crystal & case & method & remark & result \\
\hline
the reaction TiBr4* → TiBr3* + Br* on Al-terminated γ-TiAl(110) & - & r²SCAN+rVV10//rev-vdW-DF2 & this method puts whole depositions too far uphill; the energy of spin polarization is rev-vdW-DF2's; the slab's lower magnetic state isn't used & energy of reaction with all species adsorbed separately 0.34 eV \\
amorphous TiO$_{2}$ with 4.1×10¹⁴ OH/cm² & reaction [C2H3O2]* + Ru(tmm)(CO)3 → [C2H3O2]Ru(tmm)(CO)2* + CO (Ru(tmm)(CO)3 = tricarbonyl(trimethylenemethane)ruthenium) at a full inhibitor layer of acetic acid (bound by AcOH + OH* → C2H3O2* + H2O; 4.1 per nm²), less one molecule per cell,, A = 1.46 nm² per cell & rev-vdW-DF2//r²SCAN+rVV10 & not checked against measurements; one patch of a glass that a learned potential made & energy of the adsorbed products relative to the separated reactants 0.90 eV; ΔE$_{rxn}$ (separated reactants → separated products) 1.08 eV \\
the reaction CH2CHO* → CHCHO* + H* on Mo(321) & - & r²SCAN+rVV10//rev-vdW-DF2 & not checked against measurements & energy of reaction with all species adsorbed separately -0.53 eV \\
the reaction AlH(CH3)2F* → AlH(CH3)2* + F* on Al/Ir-terminated IrAl(110) & - & r²SCAN+rVV10//rev-vdW-DF2 & this method puts whole depositions too far uphill; a bond is so stretched that an adsorbate may be little more than its pieces & energy of reaction with all species adsorbed separately 1.25 eV \\